DFT results

DFT-PBEsol predicts that the Hg_In defect in L12 Pt3In (1 in every 8 substituted) has a density of states N(E) averaged over approximately EF ± 0.4 eV of 0.723 states/eV per atom.
DFT-PBEsol predicts that the (110) face of Ta2MoFe [Fm-3m] (t_film = 6.6 Å) (remark: doubtful) has an electron work function of 4.72 eV.
PET-OMAD-S (machine-learned potential) predicts that SrAuAs [I41md] has a formation energy from the elements of -0.88 eV per atom.
HISS predicts that the (110) face of RuIr3 [P4/mmm] (t_film = 9.5 Å) has an electron work function of 5.72 eV.
DFT-PBEsol predicts that Ta3V2C5 [I4/mmm] has a density of states N(E) averaged over approximately EF ± 0.2 eV of 0.482 states/eV per atom, a modulus of rigidity (Hill average) of 222.2 GPa, a Young's modulus (Voigt–Reuss–Hill average) of 544.0 GPa, an elastic stiffness coefficient c11 of 618.8 GPa, an elastic stiffness coefficient c12 of 243.5 GPa and an elastic stiffness coefficient c13 of 133.1 GPa.
DFT (r2SCAN) predicts that the P_Se defect (5-fold site) in SrLuCuSe3 [Cmcm] (1 in every 18 substituted) has a substitutional energy of 2.26 eV.
r2SCAN+D3(BJ) predicts that the P_S⁰ defect in a sheet of YZnPS (32 atoms per supercell) (remark: doubtful: differences from other cells or methods may come from unequal k-meshes, smearings or other settings) has a largest single-site spin moment (m_max) of 0.442 μ_B.
TM gives PbSnSSe [P21/m] (remark: doubtful) a me* of 0.15 m₀.
sX-LDA predicts that HfZrIr6B [F-43m] has a calculated bandgap of 0.00 eV.
SG4 predicts that the Sb_Te defect (site 1 of 4) in ZrSeTe [Cm] (1 in every 12 substituted) has a density of states N(E) averaged over approximately EF ± 0.4 eV of 0.280 states/eV per atom.
r2SCAN-L gives Co3Ag3Cu [R3m] a density of states N(E) averaged over approximately EF ± 0.4 eV of 0.664 states/eV per atom, a spin polarisation near the Fermi level of -58.37 % and a largest single-site spin moment (m_max) of 1.831 μ_B.
DFT (r2SCAN) predicts that the Cu_Au defect (next to 11 Au and 1 Ti) in TiAu8 [I4/mmm] (1 in every 24 substituted) has a substitutional energy of 0.05 eV.